Computed values

## Ir₇Rh₂ in P3̄1m, No. 162
TM results
electronic density of states near the Fermi level (within about 0.2 eV): 1.030 states/eV per atom